DFT results

Q: What does r2SCAN+U shifted to the HSE06 gap give for Na3Ni2FeO6 (C2/m)?
A: The refractive index n for 589 nm light polarised at 7° to the c axis is 2.03, the refractive index (589 nm, nearly ⊥ bc plane) is 2.38 and the refractive index at 589 nm for light polarized along b is 2.62.

Q: What does r2SCAN+U shifted to the HSE06 gap give for K3CrW2O9 (P-3m1)?
A: The real part of the refractive index at 589 nm with the electric field perpendicular to c is 2.37 and the refractive index n$_c$ at 589 nm is 2.35.

Task: estimate the r2SCAN+rVV10 shifted to the HSE06 gap result for TiNF (titanium nitride fluoride) (Pmmn).
Answer: refractive index n$_a$ at 589 nm 2.61, refractive index at 589 nm for light polarized along b 3.60 and refractive index n$_c$ at 589 nm 2.23

Task: estimate the r2SCAN+U shifted to the HSE06 gap result for Ac$_2$MnFeO$_6$ (Cmmm).
Answer: refractive index n$_a$ at 589 nm 2.42, refractive index at 589 nm for light polarized along b 2.37 and refractive index n$_c$ at 589 nm 2.36

Q: What does r2SCAN+U shifted to the HSE06 gap give for Ba$_3$Mn$_2$TaO$_9$ (C2/m)?
A: The refractive index n for 589 nm light polarised at 43° to the c axis is 3.12, the refractive index at 589 nm for light polarized along b is 2.61 and the index of refraction at 45° to the a-axis for a wavelength of 589 nm is 2.72.

Q: What does r2SCAN shifted to the HSE06 gap give for Ag$_2$CuP$_2$O$_7$ (C2/c)?
A: The refractive index n$_c$ at 589 nm is 1.81, the refractive index at 589 nm for light polarized along b is 1.85 and the index of refraction for 589 nm light polarized perpendicular to the bc-plane is 1.85.

Q: What does r2SCAN+rVV10 shifted to the HSE06 gap give for Hg$_3$GeSe$_2$F$_6$ (P$\bar{3}$m1)?
A: The real part of the refractive index at 589 nm with the electric field perpendicular to c is 2.26 and the refractive index n$_c$ at 589 nm is 2.08.

Task: estimate the r2SCAN shifted to the HSE06 gap result for Li2HPO4 (Pmn21).
Answer: refractive index n$_a$ at 589 nm 1.55, refractive index at 589 nm for light polarized along b 1.55 and refractive index n$_c$ at 589 nm 1.53

Q: What does r2SCAN+U+rVV10 shifted to the HSE06 gap give for Cs$_3$NiCl$_7$ (P4/mbm)?
A: The real part of the refractive index at 589 nm with the electric field perpendicular to c is 2.32 and the refractive index n$_c$ at 589 nm is 2.33.

Q: What does r2SCAN shifted to the HSE06 gap give for Ag$_3$Cl$_2$F (I4/mmm)?
A: The real part of the refractive index at 589 nm with the electric field perpendicular to c is 2.05 and the refractive index n$_c$ at 589 nm is 2.07.

Task: estimate the r2SCAN+rVV10 shifted to the HSE06 gap result for C$_8$H$_6$EuNO$_8$ (P$\bar{1}$).
Answer: refractive index at 589 nm in a direction 14° from the b axis 1.58, index of refraction at 25° to the a-axis for a wavelength of 589 nm 1.74 and refractive index n for 589 nm light polarised at 57° to the c axis 1.97

Task: estimate the r2SCAN+rVV10 shifted to the HSE06 gap result for K₃Ho₂ErSe₆ (C2/m, no. 12).
Answer: refractive index at 589 nm normal to the ab plane 2.30, refractive index at 589 nm for light polarized along b 2.47 and refractive index n$_a$ at 589 nm 2.47